Calculated properties

crystal, system, theory, remark, outward shift of the Si atom [Å], no. of Si-surface bonds left
amorphous SiO2 at a free-OH density of 1.4 nm⁻², "top Si atom (originally bonded to 4 O) carrying 2 HCOO (the surface has 2 H on its O atoms), simulation cell with a 1.45 nm² cross-section parallel to the surface", r2SCAN+rVV10, "a state may be metastable; another Si also takes a fifth neighbour, which the equation doesn't show; one patch of a glass that a learned potential made; the site is in a strained three-membered ring; the surface is metastable, as it has a lower form", 1.12, 1